DFT results

Crystal, Space group, System, Theory, Remark, Result
"alpha-cristobalite SiO2 (101) surface, single silanol coverage 4.9 /nm²", -, "reaction O-As(OEt)2* + Sb(SiMe3)3 → O-As(OEt)(Sb(SiMe3)2)* + SiMe3(OEt) (ligand swap with a co-reactant; following O-H* + As(OEt)3 → O-As(OEt)2* + EtOH; the grafted As is bonded to one O of the surface), 1.63 nm² supercell", rev-vdW-DF2//r2SCAN+rVV10, not checked against measurements, "activation barrier (from the adsorbed state) 1.66 eV; transition-state energy (relative to the separated reactants) 0.86 eV; reverse barrier (from the adsorbed products) 2.00 eV; overall barrier (largest rise from any state to a later one, desorption included) 1.66 eV"
O vacancy near the interface of a-Al2O3 on ML MoS2, -, "2.1 Å deep in the a-Al2O3 layer measured from interface 1, bonded to 3 Al", TASK, one site in one model; a nearby site is lower; a lower state of another sort isn't counted; includes a wider rearrangement of the stack; not converged with the cell's size; an unsure charge correction; a lower structure may be missing; the same calculation in HSE06 missed its lab check, effective correlation energy U (charge +1) -0.75 eV
bare (0001) surface of α-Al2O3, -, "band of the umbrella of CH3 bonded to Si (2 modes per cell) at the reacting site after the step SiMe2(NMe2)2 → SiMe2(NMe2)* + NMe2*, 1.4 nm² surface cell", GGA-PBEsol, "such values missed their lab check in r2SCAN+rVV10; other bonds also changed, which the equation doesn't show; the product may have lower forms", harmonic wavenumber (intensity-weighted mean) 1223 cm-1
methyl-terminated OSG (SiCOH) with Me/Si ≈ 0.33 (Si30C10O55H30 cell), -, "reaction Si-O + HBr → Si-Br + H-O of one molecule with one Si-O bond, at one typical 1.62 Å bond of the attacked SiO4 unit, leaving O shared by 2 Si with a bond angle of 137°, transition-state values", r2SCAN+rVV10, the glass is a bond-switching model; the attacked bond doesn't fully break, Bader charge of the attacked Si 3.14 e; Bader charge of the leaving O -1.49 e; Bader charge of the molecule's Br -0.68 e; Bader charge of the transferred H 0.65 e
hydroxylated monoclinic ZrO2 (-111) facet with 4.5 μ-OH groups per nm², -, "surface O atom (bonded to H and Zr, and to Cl of the adsorbate; 0.9 Å above the adsorbate-free surface's top heavy atom) beside intact adsorbed Cl2, surface concentration Γ = 0.75 nm⁻²", r2SCAN ΔSCF on r2SCAN+rVV10 geometries, "its lab check passed, but had no case like this; at best metastable, as a reacted form is lower; a bond of the surface opens; less sure, as electrons probably drifted into a level that the hole pulls down", "core-level O 1s binding energy (from the vacuum level of the adsorbate-free surface, calibrated to one measured line) 536.58 eV; core-level O 1s binding-energy shift (relative to the substrate's own line) 1.92 eV; final-state (screening) part of the O 1s shift (relative to the substrate's own line) 0.26 eV"
monoclinic HfO2, -, "substitutional Nb impurity at the Hf site neighboring H at an interstitial site (Nb(Hf)–H(i)), net magnetization 1 μB (q = +1), 0 μB (q = 0), metastable geometry for q = +1", r²SCAN, "a lower electronic state was found; one vibration describes it poorly; the host also self-traps holes; from an extrapolated curve; such barriers missed their lab check, and real ones can be far lower", classical capture barrier from the configuration-coordinate curves (hole capture at charge 0) 0.01 eV
Ir, No. 225, "random substitution of iridium by tungsten, concentration of 2.9 per 100 host sites, no thermal vibrations, isotropic average", r2SCAN + Kubo-Greenwood on PBEsol geometries, "spin-orbit coupling, which is left out, would probably raise it", residual resistivity 6.3 μΩ cm; residual resistivity per defect concentration 2.2 μΩ cm per % of sites
"initially bare 4H-SiC(11-20), after adsorbing 1.9 Cl per nm²", -, 1.07 nm² cell, r2SCAN+rVV10, -, mean Bader charge (added Cl bonded to 1 Si) -0.79 e; mean Cl-Si bond length (added Cl bonded to 1 Si) 2.062 Å
hexagonal La2O3, No. 164, "substitutional Ge impurity at the La site neighboring a substitutional N impurity at the O site (Ge(La)–N(O)), charge +2, on the O site with 4 La at 2.37 to 2.45 Å, atom: O with 1 N at 1.52 Å and 5 La at 2.65 to 2.90 Å, 1.5 Å from the defect", r²SCAN, -, Bader charge of O (ground state) -0.95 e; change in the Bader charge of O (from the perfect crystal) 0.49 e
Zr at the Σ13 (510)[001] symmetric tilt grain boundary in bcc Mo, -, one solute atom per 0.76 nm², RPBE, only its sign in r2SCAN was checked against measurements, Rice-Wang change in the work of separation per solute atom (negative if embrittling) (solute at its most stable site on either fracture surface) 0.04 eV
intermediate in the aqueous cleavage of the Si-H bond of Si(GeH3)3-H (a cluster model of SiGe) by HF2⁻ with NH4⁺, -, "3 further explicit waters, etchant at 1 mol/L, its parts already together, associative path; at this point: adduct", ωB97M-V/SMD//B3LYP-D4, -, Si-H Wiberg bond order (bond to the leaving group) 0.90; intrinsic atomic orbital charge on the central Si 0.48 e; intrinsic atomic orbital charge on the leaving H -0.15 e; Si-F Wiberg bond order (new bond) 0.29
interstitial O in amorphous In-Ga-Zn oxide (In:Ga:Zn = 4:1:1), -, "at a site where it rests at charge 0 as a peroxide ion, with O bonded to In at 2.15 Å, In at 2.37 Å, and O bonded to In at 2.15 Å, In at 2.28 Å, In at 2.38 Å, Fermi level at the conduction band minimum, against ½O2", HSE06 (relaxed in HSE06), "a learned potential made the glass; not checked against measurements, and a related check on crystals missed; one site in one model; includes a lasting rearrangement of the glass", formation energy (charge -1) 0.25 eV; formation energy (charge -2) -0.85 eV
antiferrodistortive SrTiO3, -, "substitutional Tc impurity at the Ti site (Tc(Ti)), charge 0, spin 3/2, about C1 symmetry, nucleus: O with 1 Ti at 1.96 Å, 1 Tc at 1.97 Å and 3 Sr at 2.73 to 2.78 Å, 1.97 Å from the atom with the most spin, mean of 2 alike", HSE, some of the distortion may be the host's own, principal ¹⁷O hyperfine value (smallest in size) -2.86 MHz; principal ¹⁷O hyperfine value (middle in size) -3.24 MHz; principal ¹⁷O hyperfine value (largest in size) 5.21 MHz; core-polarization part of the isotropic ¹⁷O hyperfine coupling 3.47 MHz
MoP, P-6m2, In on Mo's site, optB86b-vdW on r2SCAN geometries, not checked against measurements, solution energy (against bulk In and bulk Mo) 4.17 eV
Ta(NMe2)5 adsorbed on bare wurtzite ZnO(10-10), -, "molecular adsorption, coverage 0.54 nm⁻²", RPBE-D3//r2SCAN+rVV10, not checked against measurements, adsorption energy (negative if bound) -2.38 eV
Al, Fm-3m, "Mn-Mn pair (Mn on Al's site), 108-site supercell, 2.86 Å apart, on lattice sites 2.82 Å apart, sharing 4 host neighbours, parallel moments", RPBE on rescaled r2SCAN geometries, the same calculation in r2SCAN missed its lab check on indium's pairs in Cu and Ag; may not be converged with the k-mesh, binding energy (positive if they attract) -0.013 eV